Calculated properties

crystal  symmetry  case  theory  remark  result
gaseous NiBr2  -  name: nickel dibromide  ωB97M-V//ωB97X-D3(BJ)  -  2S+1 (ground state) 3
Ge(100)-(2×1):OH,H with one OH and one H per dimer and the OH groups aligned along one side of the row  -  reaction O-H* + SiH3(NiPr2) → O-SiH3* + HNiPr2 (first ligand exchange), 1.28 nm² surface cell  ωB97M-V//r2SCAN+rVV10 with a CCSD(T) cluster correction  r2SCAN+rVV10 missed its lab check on barriers; a higher saddle may lie on the way  forward reaction barrier from the adsorbed state 0.59 eV; TS energy vs. separated reactants -0.20 eV
CHCHC(O)CHCHC* + O* -> CCHCHC(O)CHC* + OH* on Mo (110)  -  -  optB88-vdW//rev-vdW-DF2  the same calculation in rev-vdW-DF2 missed its lab check  activation energy Ea (reference: reactants adsorbed separately) 1.61 eV
the reaction WH(Cp)* → W(Cp)* + H* on W(110)  -  -  rev-vdW-DF2  this method puts whole depositions too far uphill  reaction energy for separately adsorbed reactants and products 0.22 eV
H3PO4 attack in water that cleaves the Si–N bond at the Si(OH)-NH corner of a Si4(NH)6 cage (a model of silicon nitride with the other corners H-capped)  -  explicit solvation by 3 further H2O, 1 mol dm⁻³ etchant, by an associative mechanism  ωB97M-V/SMD//B3LYP-D4  this method missed its lab check; the change with temperature is unreliable; ωB97M-V's Si-N barriers are far below those from measured etch rates  activation free energy at 80 °C (largest rise from the reactants or any earlier minimum) 11.4 kJ/mol; base-10 logarithm of the per-bond Eyring rate in s⁻¹ at 80 °C and an etchant concentration of 1 mol L⁻¹ 11.2; activation free energy at 160 °C (largest rise from the reactants or any earlier minimum) 27.7 kJ/mol; base-10 logarithm of the per-bond Eyring rate in s⁻¹ at 160 °C and an etchant concentration of 1 mol L⁻¹ 9.6
entrance-channel complex of the gas-phase Ru(CO)4 + CH3OH → RuH(CH3O)(CO)4 oxidative addition  -  spin multiplicity 1  ωB97M-V//ωB97X-D3(BJ)  not checked against measurements  H_rel (298 K, separated reactants as zero) -37.5 kJ/mol
interstitial O2 in an amorphous In–Ga–Zn oxide with atomic ratio In:Ga:Zn = 2:1:1  -  mean over positions adjacent to cavities, electron chemical potential at the CBM, measured from O2 gas  DD-PBE0  a learned potential made the glass; not checked against measurements, and a related check on crystals missed; without dispersion  formation energy in charge state 0 1.11 eV; formation energy in charge state -1 0.16 eV; formation energy in charge state -2 -0.66 eV
OH⁻ attack on a SiF3-OSi(OH)F2 cluster representing SiO2 with Si–O bond rupture in aqueous medium  -  explicit solvation by 3 further H2O, 1 mol dm⁻³ etchant, by an associative mechanism  r2SCAN-D4/SMD//B3LYP-D4  this method missed its lab check; no saddle was found, so a constrained structure stands in for it  Gibbs free energy of the first transition state (Si-O bond formation) relative to the separated reactants at 25 °C -41.6 kJ/mol
gas-phase dissociative electron attachment e⁻ + ZnCl(OEt) → Zn(OEt)⁻ + Cl  -  -  r2SCAN-D4//ωB97X-D3(BJ)  not checked against measurements  0 K thermochemical threshold energy 2.84 eV
MoF4 → MoF3 + F (gas phase)  -  -  B2GP-PLYP-D3(BJ)//ωB97X-D3(BJ)  not checked against measurements  BDE(0 K) 4.51 eV
Σ5 (310) symmetric tilt grain boundary about the [001] axis in L12 Al3Sc, with Ti substituting for Al  -  1.89 solute atoms/nm²  PBEsol + Landauer transport  the same calculation in r2SCAN missed its lab check on pure metals' clean boundaries; what a magnetic solute adds depends strongly on the functional; the functionals differ on the solute's moment; may not be converged; its magnetic state is unsure  change in specific resistance relative to the clean grain boundary 0.090 fΩ m²; specific resistance 1.85 fΩ m²; average probability of electron reflection 51.8 %; Landauer conductance per unit area 0.2797 ×10¹⁵ S/m²
reaction Ir(C2H4)2(Cp)* + H* → Ir(C2H4)2* + CpH* on Al/Ir-terminated IrAl(110)  -  -  harmonic transition-state theory on rev-vdW-DF2  this method missed its lab check on barriers; DFT didn't follow the whole path  log10 of the forward reaction rate per site in s⁻¹ at unit coverages and 200 °C -0.4; log10 of the forward reaction rate per site in s⁻¹ at unit coverages and 300 °C 1.4; log10 of the forward reaction rate per site in s⁻¹ at unit coverages and 400 °C 2.7; log10 of the backward rate constant in site⁻¹ s⁻¹ at 300 °C and unit coverages -14.9
hawleyite (CdS)  -  Cr on the Cd site, using elemental reference phases for the atomic chemical potentials  r2SCAN with HSE06 band edges  not checked against measurements  midgap formation energy 0.49 eV; equilibrium charge state for a mid-gap Fermi level 1 e
C  Fd-3m  interstitial H, neutral, 1 unpaired electron  HSE  from a small supercell, whose images affect the defect strongly  separation between the hydrogen atom and each of its 2 nearest carbon atoms 1.12 Å; k_stretch(H–C) for the 2 nearest C atoms 4.4 eV/Å²; hydrogen–carbon separation for the 3rd to 8th closest neighbouring carbon atoms 1.99 Å; spring constant for stretching between hydrogen and the 3rd to 8th closest carbon atoms 4.2 eV/Å²
gaseous BCl(PH3)  -  name: chloro(phosphine)boron  ωB97M-V//ωB97X-D3(BJ)  a ground state's spin is unsure  B 2s AO contribution to the ionized MO (vertical ionization) 40 %; P 3p AO contribution to the ionized MO (vertical ionization) 21 %; B 2p AO contribution to the ionized MO (vertical ionization) 16 %; P 3s AO contribution to the ionized MO (vertical ionization) 7 %; Cl 3p AO contribution to the ionized MO (vertical ionization) 7 %; H 1s AO contribution to the ionized MO (vertical ionization) 5 %
amorphous In-Ga-Zn oxide (In:Ga:Zn = 2:2:1)  -  O atom (bonded to 2 In and 1 Ga; 3.60 Å from the defect) at interstitial H (charge +1; as a hydroxyl; nearest metals Zn at 2.3 Å, Zn at 2.5 Å, In at 2.7 Å, Ga at 2.9 Å and Ga at 3.0 Å)  r²SCAN  such values missed their lab check; a learned potential made the glass; includes a lasting rearrangement of the glass  C_Q (e²qQ/h) of ¹⁷O 3.51 MHz; asymmetry parameter η of the electric field gradient tensor 0.66
amorphous Si3N4 with 4.3 NH2 and 4.3 NH per nm²  -  reaction N-H* + BCl3 → N-BCl2* + HCl, 1.16 nm² cell, gas at 10 Pa  transition-state theory on r2SCAN+rVV10  this method missed its lab check on sticking probabilities; includes a surface proton's move; its edge-sharing tetrahedra may be unusually reactive; one patch of a glass that a learned potential made; the slab has a lower form  Ea(from adsorbed state, 250 °C) in the Arrhenius rate law 0.45 eV; log10 of the frequency factor for reaction of the adsorbed molecule in s⁻¹ at 250 °C 12.0; lg(k/s⁻¹) for the reaction starting from the adsorbed state, 250 °C 7.7
amorphous multicomponent oxide with In, Ga and Zn cations in a mole ratio of 1:3:6  -  Zn atom (bonded to 3 O; 3.34 Å from the defect) at an O vacancy holding one H (charge -1; as H on metal; the missing O was bonded to 1 Ga and 2 Zn; nearest metals Ga at 1.5 Å, Zn at 1.7 Å, Zn at 1.8 Å, Zn at 2.7 Å and Ga at 3.3 Å)  r²SCAN  such values missed their lab check; a learned potential made the glass; metals trap two of the electrons, and in HSE06 such forms are almost never as stable as charge +1  C_Q(⁶⁷Zn) 56.5 MHz; asymmetry parameter η of the electric field gradient tensor 0.08
aqueous cleavage of the Si-Si bond of SiH(NH2)2-SiH3 (a cluster model of silicon-rich nitride) by HF2⁻  -  explicit solvation by 3 further H2O, 1 mol dm⁻³ etchant, by an associative mechanism  DLPNO-CCSD(T)/CBS//B3LYP-D4 plus ωB97M-V/SMD solvation  this method missed its lab check  G(reactant complex) − G(separated reactants) at 25 °C 38.2 kJ/mol; free-energy difference at 25 °C (first intermediate, an adduct, minus separated reactants) -30.5 kJ/mol; Gibbs energy at 25 °C of the second transition state, where the silicon–fluorine bond forms, referenced to infinitely separated reactants 35.2 kJ/mol; G(INT2, adduct) − G(separated reactants) at 25 °C -1.3 kJ/mol; Gibbs energy of the third transition state relative to the separated reactants (Si-Si breaks, 25 °C) 21.7 kJ/mol; Gibbs free energy of intermediate 3 (bond cleaved, new group on the central atom) relative to the separated reactants at 25 °C -24.8 kJ/mol
AuBe5-type LuCu5  -  crystal structure from r2SCAN  PBEsol + Boltzmann transport with a constant mean free path  the same calculation in r2SCAN missed its lab check  ordinary Hall effect (OHE) coefficient at 295 K (weak field, negative for electrons) 0.994 ×10⁻¹⁰ m³/C
amorphous InGaO_x (In/Ga = 1/1)  -  O atom (of a hydroxyl; neighbours In at 2.13 Å (which has 6 O), In at 2.13 Å (5 O); H at 0.982 Å; 0.98 Å from the defect) at interstitial H (charge +1; as a hydroxyl; nearest metals Ga at 2.4 Å, In at 2.7 Å, In at 2.8 Å, Ga at 3.1 Å and Ga at 3.3 Å), 1 eV smearing, energy calibration from the experimental ZnO peak position  r2SCAN with half a core hole  not checked against measurements; a learned potential made the glass  peak absorption cross section at the oxygen K edge (1st peak out of 3) 0.65 Mb; σ_peak (O K-edge, 2nd of 3 peaks) 0.87 Mb; O K-edge XAS peak height (absolute cross section, 3rd of 3 peaks) 1.39 Mb
interstitial O in amorphous In-Ga-Zn oxide (In:Ga:Zn = 1:1:4)  -  at a site where it rests at charge 0 as a peroxide ion, with O bonded to Zn at 2.00 Å, In at 2.23 Å, and O bonded to Zn at 1.97 Å, Zn at 1.98 Å, Fermi level at the conduction band minimum, against ½O2  HISS  a learned potential made the glass; not checked against measurements, and a related check on crystals missed; one site in one model  formation energy in charge state 0 0.67 eV
Ru  P6_3/mmc  Br interstitial defect, in equilibrium with HBr and H2 at 1 bar each, compound phases excluded  RPBE on rescaled r2SCAN geometries  not checked against measurements; the small cell strains the interstitial, raising its energy  common logarithm of the equilibrium Br-to-host atom ratio in solid solution at 100 °C -138.4; common logarithm of the equilibrium Br-to-host atom ratio in solid solution at 400 °C -79.2; common logarithm of the equilibrium Br-to-host atom ratio in solid solution at 800 °C -51.7
a free-standing (001) film of 6 cation layers cut from monoclinic (P21/c) HfO2  -  with 1 HCl taken up on each face per 26 Å² cell  one-shot HSE06 on r2SCAN+rVV10 orbitals and geometries  not checked against measurements; sensitive to the arrangement of H  shift in bulk-based ionization potential from the bare-slab value (averaged over both surfaces) 0.12 eV